Calculated properties

Calculations on VSe (P63/mmc) with r²SCAN yield a r²SCAN fraction of the positive part of CTE(300 K) compensated by modes with γi < 0 of 0.00 %, a r2SCAN full-QHA average linear CTE at room temperature of 11.6 10⁻⁶/K and a thermoelastic relaxation strength ΔTE (r²SCAN, T = 300 K) of 12.88 parts per thousand.
With r²SCAN, we obtain for AgIn5Se8 (P-42m) a net magnetic moment μ of 0.0 μ_B/atom.
With r²SCAN, we obtain for Nd5AsS5 (C2/m) an enthalpy of formation of -2.2 eV/atom.
With r²SCAN, we obtain for Mg1 Na1 Sb1 (P4/nmm) a κ_lat along the a axis at room temperature from the phonon Boltzmann equation in r2SCAN of 2.79 W/m-K, a phonon thermal conductivity along b at room temperature from r²SCAN Boltzmann transport calculations of 2.79 W/m-K, a κL along c at room temperature (r2SCAN-BTE) of 1.65 W/m-K, a phonon mean free path at 50% cumulative lattice thermal conductivity at room temperature (BTE, r2SCAN) of 18.1 nm, a r2SCAN-BTE orientationally averaged lattice thermal conductivity at room temperature in the isotopically pure limit of 2.47 W/m-K and a fractional four-phonon contribution to the inverse lifetime of heat-carrying phonons at room temperature from Boltzmann transport theory at the r2SCAN level of 17.6 %.
Calculations on Ga1 K1 Te2 (I-42d) with HSE yield a computed minimum direct energy gap of 2.20 eV, a calculated density of 4.08 g/cm3 and a formation energy ΔEcp relative to the most competing phases of 35 meV per atom.
With vdW-DF3-opt2, we obtain for SbTe2 (P-3m1) a computed electronic band gap of 0.0 eV.
Calculations on Lu3 O12 Sb5 (I-43m) with r²SCAN yield an optical dielectric constant calculated with r2SCAN of 4.74.
Calculations on Mg1 Se3 Zn2 (Cmc21) (temperature: 300) with derived from AMSET without the carriers' screening of phonons (r2SCAN's bands fitted to HSE06's, with spin-orbit coupling), and from the phonons' Boltzmann equation (r2SCAN+rVV10) yield a peak n-type ZT at 900 K with the lattice thermal conductivity scaled from 300 K of 0.12.
With G0W0@r2SCAN (with r2SCAN's spin-orbit coupling added), we obtain for aluminum monotelluride (AlTe) (P63/mmc) a computed G0W0+SOC direct band gap of 2.88 eV and a smallest vertical gap minus band gap by single-shot GW including spin-orbit effects of 1.01 eV.
With HSE, we obtain for Cu1 Ga1 Se4 Sn1 (I-4) an enthalpy of formation of -0.5 eV/atom.
With r²SCAN, we obtain for a (110)-oriented surface of Al4 La1 Y1 (F-43m) a γ_surf of 1.2 J m⁻².
Calculations on cubic Laves phase LaAl2 (Fd-3m) with r²SCAN yield a relative spread of the superconducting gap over the Fermi surface (r2SCAN, with any SOC correction) of 21 %, an intrinsic London penetration depth from r²SCAN, with any correction for spin-orbit coupling of 67 nm, a r2SCAN superconducting coherence length in the clean limit, including any spin-orbit correction of 120 nm, an electron–phonon coupling constant times mean square phonon energy (r2SCAN, including any spin–orbit correction) of 239 meV², a logarithmic average phonon frequency ω_log in r2SCAN, including any spin-orbit correction of 15.5 meV and a thermodynamic critical field Hc at 0 K of 32 mT.
Calculations on a (103)-oriented surface of Cu2 Mg1 Sn1 Te4 (I-4) with r2SCAN+rVV10 yield a γ_surf of 0.6 J m⁻².
Calculations on C3 Nb2 Ta2 (C2/m) with r²SCAN yield a V/N of 12 A^3/atom.
Calculations on Ge1 Sc2 Te4 (C2/m) with r²SCAN yield a calculated density of 5.33 g/cm3, a formation energy ΔEcp relative to the most competing phases of 49 meV per atom and a crystal binding energy relative to isolated atoms of 4.00 eV/atom.
With r²SCAN, we obtain for Ga3 Ti2 (P4/m) a B0 of 119 GPa.